## quartz (silica) (space group #154), (0001) surface plane, film 5.4 angstroms in thickness
HSE06@PBE results
ionization potential: 9.61 eV
experiment: SiO2 (amorphous): ionisation energy = 9.4 eV

## indium aluminum gallium arsenide In<sub>2</sub>AlGa<sub>2</sub>As<sub>5</sub> (space group #1)
PBE+D3(BJ) results
hole mass (harmonic mean over directions): 0.081 m_e

## LiRh intermetallic (space group #187), (11-20) surface plane, film 3.9 angstroms in thickness
DFT (PBEsol) results
mean distance to the nearest neighbour: 2.556 Å
distance between the film's outermost nuclei: 3.080 Å
shortest distance between two atoms: 2.400 Å

## (110) B3 magnesium oxide surface, film 9.8 angstroms in thickness
AM05 results
remark: doubtful: it includes the strain energy of another functional's geometry
surface energy: 1.42 J/m²
experiment: MgO (Fm-3m): mean surface energy = 1 J/m² (298 K)

## Ru2Pt2NiAl5 (space group P4mm)
MACE-MPA-0 (machine-learned potential) results
remark: without LO-TO splitting
highest zone-center phonon frequency: 352 cm⁻¹

## lithium iron phosphide LiFeP (space group #129), copper-on-lithium substitution (CuLi), 25% Cu doping
DFT (r2SCAN) results
lattice constant a: 3.650 Å
lattice constant c: 5.666 Å
mean distance from the doped site to its 9 nearest neighbours: 2.684 Å
change in volume per atom: -4.081 %

## CoFe intermetallic (space group #65), (010) surface plane, film 16.0 angstroms in thickness
PET-OMat-S (machine-learned potential) results
surface energy: 2.30 J/m²

## WSeTe (space group #164)
GLLB-SC results
computed band gap: 1.06 eV